DFT results

| Formula | System | Method | Remark | 0 K thermochemical limit for the reaction [eV] |
|---|---|---|---|---|
| gas-phase dissociative ionization e⁻ + IrMeCl3 → IrMeCl2 + Cl⁺ + 2 e⁻ | - | PBE0-D3(BJ)//ωB97X-D3(BJ) | not checked against measurements | 15.42 |
| gas-phase dissociative electron attachment e⁻ + FeCpMe(CO) → FeCp(CO)⁻ + CH3 | - | PBE0-D3(BJ)//ωB97X-D3(BJ) | not checked against measurements | 1.16 |
| gas-phase dissociative ionization e⁻ + Pd(allyl)H → Pd(allyl) + H⁺ + 2 e⁻ | - | ωB97M-V//ωB97X-D3(BJ) | not checked against measurements; unsure, as CCSD(T) disagrees | 16.13 |
| gas-phase dissociative electron attachment e⁻ + BuPO3H2 → CH3CHCH2CH2P(O)(OH)2 + H⁻ | parent molecule: butylphosphonic acid | PBE0-D3(BJ)//ωB97X-D3(BJ) | not checked against measurements | 3.42 |
| the gas-phase dissociative electron attachment e⁻ + Pd(allyl)(OH) → Pd(OH) + allyl⁻ | - | B2GP-PLYP-D3(BJ)//ωB97X-D3(BJ) | not checked against measurements | 2.62 |
| the gas-phase dissociative electron attachment e⁻ + SeOCl2 → SeOCl⁻ + Cl | - | ωB97M-V//ωB97X-D3(BJ) | not checked against measurements; a ground state's spin is unsure | 0.03 |
| dissociative ionization of gas-phase CFCl by electron impact to give CCl⁺ + F + 2e⁻ | - | ωB97M-V//ωB97X-D3(BJ) | - | 13.81 |
| gas-phase dissociative electron attachment e⁻ + IrCp(chd) → IrCp⁻ + chd | chd: 1,3-cyclohexadiene | ωB97M-V//ωB97X-D3(BJ) | not checked against measurements | 3.67 |
| gas-phase dissociative electron attachment e⁻ + InMe2F → InMeF⁻ + CH3 | - | r2SCAN-D4//ωB97X-D3(BJ) | not checked against measurements | 0.58 |
| the gas-phase dissociative ionization e⁻ + SnCl(OH)3 → Sn(OH)3⁺ + Cl + 2 e⁻ | - | CCSD(T)//ωB97X-D3(BJ) | not checked against measurements | 11.81 |
| gas-phase dissociative ionization e⁻ + GaCl2(OSiMe3) → GaCl2⁺ + OSiMe3 + 2 e⁻ | - | ωB97M-V//ωB97X-D3(BJ) | not checked against measurements | 12.53 |
| the gas-phase dissociative electron attachment e⁻ + SnMe(vinyl) → Sn(vinyl) + CH3⁻ | - | r2SCAN-D4//ωB97X-D3(BJ) | not checked against measurements | 2.31 |
| the gas-phase dissociative electron attachment e⁻ + Mo(NtBu)2Br → Mo(NtBu)Br + NtBu⁻ | - | B2GP-PLYP-D3(BJ)//ωB97X-D3(BJ) | not checked against measurements; spin-contaminated | 4.66 |
| gas-phase dissociative ionization e⁻ + Zn(acac) → Zn⁺ + acac + 2 e⁻ | acac: acetylacetonato | PBE0-D3(BJ)//ωB97X-D3(BJ) | not checked against measurements | 11.00 |
| the gas-phase dissociative electron attachment e⁻ + CO(OH)2 → C(OH)2⁻ (as loosely held pieces) + O | parent molecule: carbonic acid | r2SCAN-D4//ωB97X-D3(BJ) | not checked against measurements | 5.10 |
| dissociative electron attachment to gas-phase CH3CF2 forming CH3⁻ and CF2 | parent molecule: 1,1-difluoroethyl radical | CCSD(T)//ωB97X-D3(BJ) | not checked against measurements | 2.42 |